formula  case  theory  remark  result
bare W(110)  C6H6 adsorbed, 1.13 nm² cell  transition-state theory on rev-vdW-DF2//r²SCAN+rVV10  this method missed its lab check on desorption  Arrhenius activation energy Ea,des for desorption of the intact molecule, T = 250 °C 2.53 eV; log10(k_des/s⁻¹) for molecular desorption at 150 °C -12.8; log10(k_des/s⁻¹) for molecular desorption at 250 °C -7.0; log10(k_des/s⁻¹) for molecular desorption at 350 °C -3.1; log10(k_des/s⁻¹) for molecular desorption at 450 °C -0.3
hydroxylated monoclinic ZrO2(-111), with 4.5 bridging OH per nm²  tricarbonyl(trimethylenemethane)ruthenium adsorbed on a full inhibitor layer of (dimethylamino)trimethylsilane (bound by SiMe3(NMe2) + H* → SiC3H9* + C2H7N; 3.0 per nm²), less one molecule per cell,, 1.33 nm² cell  transition-state theory on rev-vdW-DF2//r²SCAN+rVV10  not checked against measurements; with estimated vibrations  Arrhenius activation energy Ea,des for desorption of the intact molecule, T = 250 °C 0.65 eV; log10(k_des/s⁻¹) for molecular desorption at 150 °C 9.7; log10(k_des/s⁻¹) for molecular desorption at 250 °C 11.2; log10(k_des/s⁻¹) for molecular desorption at 350 °C 12.2
bare TiN(100) surface  MoO2Br2 adsorbed on a full inhibitor layer of acetylacetone (enol) (bound by Hacac → C5H7O2* + ½ H2; 3.4 per nm²), lateral cell area: 1.78 nm²  transition-state theory on optB88-vdW//r²SCAN+rVV10  not checked against measurements; its electronic state is in doubt; the adsorbed precursor is ionized, so this holds only at about one per cell; with estimated vibrations  Arrhenius activation energy Ea,des for desorption of the intact molecule, T = 400 °C 0.97 eV; log10(k_des/s⁻¹) for molecular desorption at 250 °C 7.6; log10(k_des/s⁻¹) for molecular desorption at 400 °C 9.7; log10(k_des/s⁻¹) for molecular desorption at 550 °C 11.0
OH-terminated amorphous InGaZnO₄ (6.9 OH nm⁻²)  (dimethylamino)trimethylsilane adsorbed, lateral cell area: 1.16 nm²  transition-state theory on HSE06-D3(BJ)//r²SCAN+rVV10  not checked against measurements; one patch of a glass that a learned potential made; the slab has a lower form  Arrhenius activation energy Ea,des for desorption of the intact molecule, T = 250 °C 0.98 eV; log10(k_des/s⁻¹) for molecular desorption at 150 °C 7.6; log10(k_des/s⁻¹) for molecular desorption at 250 °C 9.9; log10(k_des/s⁻¹) for molecular desorption at 350 °C 11.4; log10(k_des/s⁻¹) for molecular desorption at 450 °C 12.4